{"compound": "CaF2", "space_group": "P6/mmm", "method": "an optimally tuned hybrid (PBE-based)", "offset of the lowest direct gap above the band gap, calculated with the optimally tuned hybrid [eV]": 0.37, "tuned short-range exact-exchange mixing parameter [%]": 44.9, "⟨r²⟩ − ⟨r⟩² of the Wannier function used for tuning [Å²]": 0.63}